An In atom (bonded to 6 O; 3.96 Å from the defect) at interstitial H (charge -1; as H on metal; nearest metals Ga at 1.6 Å, Zn at 1.8 Å, Zn at 2.5 Å, Ga at 2.6 Å and Zn at 2.7 Å) in amorphous InGaZnO4 (cooled at 3 K/ps) was studied in r2SCAN (remark: such values missed their lab check, which had only other elements; a learned potential made the glass; usually not the lowest form at this charge), where its quadrupole coupling C_Q of ¹¹⁵In equals -442 MHz and its field-gradient asymmetry η equals 0.31.
An In atom (bonded to 5 O; 3.74 Å from the defect) at an O vacancy holding two H (charge +2; as one H on metal and a hydroxyl; the missing O was bonded to 2 In and 1 Ga; nearest metals In at 2.1 Å, In at 2.4 Å, Ga at 2.4 Å, Ga at 3.2 Å and Zn at 3.5 Å) in amorphous In-Ga-Zn oxide (In:Ga:Zn = 3:1:2) was studied in HSE06 on r2SCAN geometries (remark: such values missed their lab check, which had only other elements; a learned potential made the glass), where its quadrupole coupling C_Q of ¹¹⁵In equals -390 MHz.